First-principles data

compound; space group; system; theory; remark; result; experiment
Tl5Se2I(112) slab; I4/mcm; half a layer of Tl termination above Tl, from the bulk band edges; r²SCAN+rVV10; -; valence band maximum below the vacuum level 4.02 eV; -
A-type La2O3(01-11) slab; -; O termination above La; r2SCAN; -; specific surface energy 0.76 J/m^2; -
V2O3(SeO3)2; P21/c; Li_{i} center; r²SCAN+rVV10 with HSE06 band edges; further charges may be stable; photoluminescence linewidth at 300 K for recombination of a valence-band hole with the defect in charge state 0 0.55 eV; -
paraelectric hexagonal YMnO3; P63/mmc; -; r²SCAN+U; -; net spin moment 0.00 μB/atom; YMnO3 (hexagonal, P63cm): saturation moment per atom 0.04 μB (in a saturating field, average per Mn over oxygen-deficient strained film on Al2O3 with coexisting ferromagnetic and antiferromagnetic regions, SQUID magnetometry)
ordered ZnTe0.75Se0.25; P-43m; V_{Se} center, under the most favorable growth conditions for the defect; r²SCAN+rVV10 with HSE06 band edges; -; "defect formation energy at the valence band maximum (q = +2) 0.39 eV; defect formation energy at the valence band maximum (q = +1) 1.81 eV; defect formation energy at the valence band maximum (q = 0) 2.32 eV"; -
KNa2P3O9; P-1; Na_{K} center, under the most favorable growth conditions for the defect; r²SCAN with HSE06 band edges; -; formation energy with the Fermi level at midgap 0.20 eV; -
β-Si3N4; P63/m; B on Si's site next to a vacancy of N; HSE06; shallow levels aren't counted; highest thermodynamically stable charge state 2 e; -
NbRhIr2; P4/mmm; (100) surface, ending in half a plane of RhIr over NbIr; r2SCAN; -; E_vac − EF 4.37 eV; -
ThIrAl; P-62m; (0001) surface, ending in Ir2Al3 over Th3Ir and, on the other side, ending in Th3Ir over Ir2Al3; r2SCAN; -; "γ_avg 1.86 J/m^2; mean direction-averaged surface stress (tensile positive) 1.1 N/m"; -
RuAl2(001) slab; I4/mmm; Al termination above Ru; r2SCAN; -; isotropic part of the surface stress tensor (positive for tension) 2.6 N/m; -
Y3NbO7(102) slab; P-1; O termination above O and O; r2SCAN; -; "energy of occupied surface states above the valence band maximum 0.33 eV; depth of empty surface states below the conduction band minimum 0.17 eV; isotropic part of the surface stress tensor (positive for tension) 2.5 N/m"; -
AgP2(001) slab; P21/c; P termination above Ag, from the bulk band edges; HSE06; -; CBM depth below vacuum 3.77 eV; -
ordered Hf0.5Zr0.5O2; Cmmm; Ge_{Zr} center, under the most favorable growth conditions for the defect; r²SCAN with HSE06 band edges; -; formation energy with the Fermi level at midgap 0.90 eV; -
Lu1.792Sc0.208O3; Ia-3; random mixed crystal; r2SCAN; -; "average Sc–O nearest-neighbor distance 2.16 angstrom; average Lu–O nearest-neighbor distance 2.23 angstrom"; -
YZnSn(0001) slab; P63/mmc; half a layer of Y termination above Sn; r2SCAN; -; displacement of surface yttrium atoms away from the middle of the slab -0.49 angstrom; -
Sr3Sn2O7; Cmcm; V_{O} center, Wyckoff site 4c, atomic coordinates 0, 0.68, 0.25; r²SCAN with HSE06 band edges; "further charges may be stable; The perfect crystal gains by a distortion that a defect or a carrier set off in another calculation, so it is probably unstable at 0 K, and these numbers are for the undistorted form"; photoluminescence linewidth at 300 K for recombination of a valence-band hole with the defect in charge state 0 0.66 eV; -